| formula | symmetry | case | method | result |
|---|---|---|---|---|
| B4CoCr6Fe | Amm2 | biaxial ε∥ = -1.6%, (001) plane | r²SCAN | density of states within about 0.4 eV of the Fermi level 0.701 states/eV per atom; energy relative to the unstrained cell 9.597 meV/atom; mean in-plane stress, positive in tension -10.79 GPa |
| W2MoVTe8 | P3m1 | +1.5% biaxial strain in the (0001) plane | PBEsol+DMFT | largest lasting moment of a d shell in the paramagnet 0.818 μB; largest instantaneous moment of a d shell 2.030 μB; mass enhancement of the quasiparticles 1.706 |
| In2NTi6 | P-3m1 | at 4.5 gigapascals | r²SCAN | change in volume -3.263 % |
| Sn2Ta2SSe7 | P3m1 | +1.6% biaxial strain in the (0001) plane, other dimensions held | LDA | calculated band gap 0.00 eV |